Calculated properties

Within TASK, H_i near the SiO2/Si0.5Ge0.5(001) interface, Si0.5Ge0.5 coherently strained to Si (8.6 Å deep in Si0.5Ge0.5 (interface 1), coordination 1 Ge + 1 Si in charge state +1, 1 Si in charge state -1) (remark: one site in one model; one charge is only metastable; includes a wider rearrangement of the stack; the same calculation in HSE06 missed its lab check) is found to have a thermodynamic charge transition level ε(0/-1) referenced to the Si0.5Ge0.5 valence band maximum of -0.08 eV.